* AgCd$_{2}$AlSe$_{2}$S$_{2}$ (#8): HSE06 hybrid DFT computed minimum direct band gap 1.57 eV
* Hf$_{6}$Os$_{7}$Al$_{16}$(331) surface (#225): r2SCAN meta-GGA E$_{surf}$ 2.08 J m-2
* SmTaN2 (P63/mmc): r2SCAN meta-GGA (remark: 4f moments left out) total magnetic moment per atom 0.00 Bohr magnetons per atom
* RbCuO (#139): r2SCAN+rVV10 crystallographic density D$_{x}$ 4.30 g/cm3, decomposition energy (negative if stable) -55 meV atom⁻¹, E$_{coh}$ 3.68 eV atom⁻¹
* AcPt$_{3}$ (#221): r2SCAN meta-GGA current spin polarisation (positive for majority spin) 0.00 %, smallest principal value of the plasma frequency tensor 5.01 eV, largest plasma energy ħω_p along any direction 5.01 eV, resistivity scaling figure of merit ρ$_{0}$ × λ 14.1 10⁻¹⁶ Ω m², resistivity times electron mean free path along the axis where the product is smallest 14.1 10⁻¹⁶ Ω m², ρλ along the worst axis 14.1 10⁻¹⁶ Ω m²
* Mg$_{2}$ZnO$_{3}$ (#164): HSE06 hybrid DFT computed minimum direct band gap 5.11 eV
* CaSn(AsO$_{4}$)$_{2}$ (#15): r2SCAN meta-GGA cell volume per atom 13.6 Å3/atom
* Zn2HfO4 (C2/m): HSE06 hybrid DFT computed minimum direct band gap 4.55 eV, computed electronic band gap E$_{g}$ with SOC included 4.53 eV, crystallographic density D$_{x}$ 6.86 g/cm3, decomposition energy (negative if stable) 56 meV atom⁻¹
* ordered CaMg$_{0.5}$Zn$_{0.5}$ (#63): r2SCAN, for the best-conducting or the mean polarisation (remark: above a zero of ε1 at 4.33 eV that is too damped to count) first plasmon energy E$_{p}$ (best-conducting or mean polarisation) 10.50 eV
* Zr$_{5}$CoSb$_{3}$ (#193): r2SCAN meta-GGA computed bandgap 0.00 eV
* TaSe5 (Cmcm): r2SCAN+D4 visible light transmission (VLT) at 10 nm film thickness 57 %, energy width of the hyperbolic regime 0.13 eV, C*$_{ab}$ 9, lightness L* 67, a* 3, b* value 8
* YbMgGe(013) surface (#62): r2SCAN meta-GGA E$_{surf}$ 1.00 J m-2
* Ti$_{4}$Ni$_{2}$P$_{3}$ (#38): r2SCAN meta-GGA cell volume per atom 13.1 Å3/atom
* Ta2NbPt3 (Pmma): r2SCAN meta-GGA rigidity modulus 125 GPa, elastic modulus 323 GPa
* Ca$_{2}$AgSi$_{3}$(111) surface (#69): r2SCAN meta-GGA E$_{surf}$ 0.92 J m-2
* La$_{3}$Pd$_{4}$Zn$_{4}$ (#71): linear response in r2SCAN EPC constant λ (r2SCAN, SOC-corrected where applicable) 0.51
* KLa$_{2}$NbO$_{6}$ (#12): r2SCAN meta-GGA rigidity modulus 47 GPa, elastic modulus 122 GPa
* CaFeV(P$_{2}$O$_{7}$)$_{2}$ (#1): HSE06 hybrid DFT (remark: without scattering by spins, k-mesh untested) BTE-calculated a-axis lattice thermal conductivity κ$_{L}$ at T = 300 K at the HSE06 level 4.06 W m-1 K-1, BTE-calculated LTC along the b axis at 300 K using HSE06 3.70 W m-1 K-1, c-axis lattice thermal conductivity at 300 K from the Boltzmann transport equation with HSE06 2.47 W m-1 K-1, mean lattice contribution to the thermal conductivity at 300 K with all elements monoisotopic (Boltzmann equation, HSE06) 3.37 W m-1 K-1, κ$_{L}$ along the highest-κ$_{L}$ direction (BTE, HSE06, 300 K) 4.11 W m-1 K-1
* Ba$_{2}$La$_{2}$MgZr$_{3}$O$_{12}$ (#1): Boltzmann equation in r2SCAN coherence fraction κ$_{C}$/(κ$_{P}$ + κ$_{C}$) at 300 K from r2SCAN BTE calculations 27.05 %, κ$_{L}$,max/κ$_{L}$,min at 300 K (r2SCAN, BTE) 1.10, smallest eigenvalue of the κ$_{L}$ tensor at 300 K (r2SCAN-BTE) 2.11 W m-1 K-1, average phonon linewidth-to-frequency ratio at 300 K from the Boltzmann transport equation with r2SCAN 3.78 %, mean phonon thermal conductivity at 300 K calculated with the r2SCAN functional 2.19 W m-1 K-1
* MnP-type MoAs: r2SCAN meta-GGA E$_{f}$ -0.27 eV atom⁻¹
* Zr$_{4}$N$_{5}$ (#87): DFT (PBEsol) electrical resistivity at 300 K 57.2 uOhm cm
* L10 MnAl: r2SCAN meta-GGA ratio of the two largest principal plasma energies (smaller/larger) 0.60, α$_{sol}$ (flat surface) 44 %, visible light transmission (VLT) at 10 nm film thickness 28 %, localised surface plasmon Q factor (−ε$_{1}$/ε$_{2}$) for 250 nm light 0.00, reflectance at 250 nm 44 %, ΔR between polarizations at 250 nm 2 points
* HoTl(110) surface (#221): r2SCAN meta-GGA E$_{surf}$ 0.84 J m-2
* Sc2MnCo3 (R-3m): revTPSS E$_{f}$ -0.29 eV atom⁻¹